[rMS-RPBEl] RbSc2TlSe4 in P-6m2: hole mass (harmonic mean over directions) = 0.660 m_e
[N12] Na2AlH5 in P4/mmm: hole mass (harmonic mean over directions) = 0.963 m_e, shear modulus (Hill average) = 10.19 GPa, Young's modulus (Hill average) = 26.88 GPa, elastic constant C11 = 52.51 GPa, elastic constant C12 = 0.23 GPa